{"formula": "ordered Sn0.125Si0.875C", "sg": "Cm", "xc": "DFT-r2SCAN", "energy of formation [eV/atom]": -0.16}
{"formula": "HfPdGe (hafnium palladium germanide)", "sg": "P4/nmm", "xc": "DFT-r2SCAN", "energy of formation [eV/atom]": -0.32}
{"formula": "BAlPSb", "sg": "P3m1", "xc": "DFT-PBEsol", "energy of formation [eV/atom]": 0.06}
{"formula": "PbSi4C5", "sg": "P3m1", "xc": "PET-OMat-S (machine-learned potential)", "energy of formation [eV/atom]": 0.26}
{"formula": "PbGeO2", "sg": "P4/nmm", "xc": "DFT (LDA)", "remark": "doubtful: it includes the strain energy of another functional's geometry", "energy of formation [eV/atom]": -1.17}
{"formula": "RbSrFe4As4", "sg": "C2/m", "xc": "SevenNet-l3i5 (machine-learned potential)", "energy of formation [eV/atom]": -0.42}
{"formula": "Mg4GeSiO8", "sg": "P3m1", "xc": "TPSS", "remark": "doubtful: it includes the strain energy of another functional's geometry", "energy of formation [eV/atom]": -2.61}
{"formula": "γ-Ge3N4", "xc": "PBE+D3", "remark": "doubtful: it includes the strain energy of another functional's geometry", "energy of formation [eV/atom]": -0.01, "lab value": "Ge3N4 (phase not stated): formation enthalpy = -15.7 kcal/mol (298 K)"}